an undercoordinated Si site (three C neighbors, one dangling bond) to which O has been added near the boundary between SiO2 and the polar planes of 4H-SiC (model 3) (interface 1 (SiO2 on the silicon face, (0001), of 4H-SiC), 0.7 Å into the 4H-SiC) was studied in HISS (remark: one site in one model; a lower structure may be missing; the same calculation in HSE06 missed its lab check), where its transition level above valence band of 4H-SiC (0/-1) equals 1.19 eV.

Within HISS, a near-interface carbon interstitial in Al2O3/4H-SiC(0001) (4.0 Å inside the a-Al2O3 layer from interface 2, the (000-1) C face of 4H-SiC, (1 Al, 2 O) bonding in the +2 charge state, 5 Al in the -4 charge state) (remark: one site in one model; includes a wider rearrangement of the stack; its depth differs with its charge; the same calculation in HSE06 missed its lab check) is found to have a transition level above valence band of 4H-SiC (0/-3) of 2.80 eV.